We ran HISS on ZrIrCo$_4$ in No. 216 (+1.5% uniaxial strain along [001]) and found that its DOS within ~0.2 eV of E$_F$ is 0.251 states/eV per atom, its spin polarisation near the Fermi level is -51.25 % and its maximum atom-resolved spin moment is 2.241 μ_B.
We ran PET-OMAD-S (machine-learned potential) on YAu$_4$Hg$_2$ in No. 139 and found that its lowest Γ-point phonon frequency excluding acoustic modes (imaginary reported as negative) is 31.61 cm⁻¹.
When ScHfNO$_2$ in No. 24 (+2% biaxial strain in the (001) plane, other dimensions held) is calculated with mBJ, the conduction-band effective mass is 0.92 m_e.
We ran r2SCAN on MgPbSnS3 in P3m1 and found that its bulk modulus B$_0$ is 64 GPa.
When MgHgZn$_2$Te$_4$ in No. 39 is calculated with HSE06, the calculated E$_{gap}$ is 1.65 eV.
We ran HSE06 on BaCoS$_2$O$_8$ in No. 148 and found that its net magnetic moment μ is 0.25 μ_B/atom.
We ran SevenNet-0 (machine-learned potential) on In$_2$Ga$_3$As$_2$P$_3$ in No. 44 and found that its elastic Debye temperature θ$_D$ is 272.5 K.
When C$_6$H$_2$F$_4$O$_2$ in No. 14 (+3% biaxial strain in the (010) plane, other dimensions held) is calculated with MS1, the calculated E$_g$^dir is 3.470 eV.
We ran PBEsol+DMFT on Mn2Al3Ga3 in C222 and found that its largest screened d-shell local moment in the paramagnetic phase is 1.813 μ_B and its maximum equal-time d-shell moment is 2.488 μ_B.
When ZrPtSi in No. 189 is calculated with r2SCAN, the elastic stiffness c44 is 99.38 GPa, the ν$_{VRH}$ is 0.304, the longitudinal wave velocity of the polycrystalline aggregate is 5.394 km s⁻¹, the v$_t$ (polycrystal) is 2.865 km s⁻¹ and the elastic Debye temperature θ$_D$ is 374.9 K.
We ran MEAM (force field) on Mn$_2$Fe$_3$Ni$_2$ in No. 107 (-3% biaxial strain in the (110) plane) and found that its V/N is 11.5 Å³/atom.
We ran r²SCAN0+SOC on MgBi2O4 in C2/m (at 1.5 GPa) and found that its V/N is 14.0 Å³/atom.
When Pt$_3$CuGe$_6$ in No. 166 (+3% uniaxial strain along [0001], other dimensions held) is calculated with r2SCAN, the mean nearest-neighbour (NN) spacing is 2.584 Å, the shortest Pt nearest-neighbour distance is 2.532 Å and the longest Pt bond length in the first coordination shell is 2.741 Å.
When AgCuAlInSe4 in I-4 is calculated with r2SCAN, the conduction-band effective mass is 0.09 m_e.
When SrCu$_2$SnSb$_2$ in No. 164 is calculated with LDA (remark: without LO-TO splitting), the highest Γ-point phonon frequency is 200 cm⁻¹.
We ran r²SCAN-L on TiCoPtAl in No. 216 and found that its DOS within ~0.2 eV of E$_F$ is 0.270 states/eV per atom, its mean magnitude of the group velocity on the Fermi surface is 2.817 10⁵ m/s, its spin polarisation near the Fermi level is 69.23 % and its maximum atom-resolved spin moment is 1.540 μ_B.